- NbV₂ [P6₃/mmc, #194], (10-10)-oriented surface, thickness t = 13.1 Å: PBEsol work function 4.15 eV
- Ag₃In [P6₃/mmc, #194], (0001)-oriented surface, thickness t = 9.5 Å: PBEsol work function 4.52 eV
- SrRuGa, thin (101)-oriented layer, ≈8-Å-thick layer with the outermost Ga substituted by Al, indices in the ordered crystal's lattice basis: r²SCAN work function 3.72 eV
- Ti₃TaW₄ [Cmm2, #35], (1 0 0)-oriented surface, thickness t = 6.3 Å: HISS work function 3.83 eV
- Ru₂ZnAl₃ [P4/mmm, #123], (1 0 1)-oriented surface, thickness t = 11.7 Å: LDA work function 4.21 eV
- CoNi2Al2, (10-11) film, about 9 Å thick (on the ordered crystal's own axes): HSE12s (remark: doubtful) work function 3.97 eV
- AuPd2InSn2 [P-3m1], (11-20) surface, 4.6 Å film: r²SCAN work function 4.59 eV
- W₆Ag [R-3, #148], (10-10)-oriented surface, thickness t = 6.9 Å: HISS work function 4.80 eV
- TiPtAu, thin (001)-oriented layer, around 8 Å in thickness, indices relative to the ordered structure's axes: r²SCAN work function 5.05 eV
- MnFe6Al5 [Cmmm], (010) surface, 18.0 Å film: PBEsol work function 4.75 eV
- PtCu₃ [Pm-3m, #221], (1 1 1)-oriented surface, thickness t = 6.4 Å: PBEsol (remark: doubtful) work function 5.18 eV
- RuPt [R-3m, #166], (10-11)-oriented surface, thickness t = 4.7 Å: HSE12s work function 5.39 eV
- BaAg₄Sb₂ [P4₂/mnm, #136], (1 0 0)-oriented surface, thickness t = 4.2 Å: WC (remark: doubtful) work function 3.97 eV
- Ca₄Pd₂N [I4/mmm, #139], (1 0 0)-oriented surface, thickness t = 7.0 Å: PBEsol work function 2.87 eV
- Mg2NiGa3, (010) film, about 8 Å thick (on the ordered crystal's own axes): PBEsol work function 3.94 eV
- Mn₂Pt₅Zn [Pbam, #55], (1 0 0)-oriented surface, thickness t = 5.4 Å: r²SCAN work function 4.65 eV
- pentamagnesium digallide [C2/c, #15], (0 0 1)-oriented surface, thickness t = 9.1 Å: LDA work function 3.47 eV
- BaAuGe, thin (11-20)-oriented layer, ≈9-Å-thick layer with the outermost Ba substituted by Sr, indices in the ordered crystal's lattice basis: PBEsol work function 3.57 eV
- Ta₂Al₃, thin (100)-oriented layer, thickness ≈ 9 Å: PBEsol work function 4.26 eV
- WRu₃Si₂ [P4/mmm, #123], (1 1 0)-oriented surface, thickness t = 8.1 Å: HSE06 (remark: doubtful) work function 4.78 eV
- Nb6CN2, (10-10) film, about 9 Å thick (on the ordered crystal's own axes), with Ti for the outermost Nb: r²SCAN work function 2.95 eV
- LaPtPdGa₂ [P4/nmm, #129], (1 0 0)-oriented surface, thickness t = 6.5 Å: HSE12s work function 3.76 eV
- V₃W [Cmcm, #63], (0 0 1)-oriented surface, thickness t = 8.5 Å: v2-sregTM work function 4.92 eV
- BaCuAlSi₂ [I-4m2, #119], (1 0 0)-oriented surface, thickness t = 6.5 Å: r²SCAN work function 3.65 eV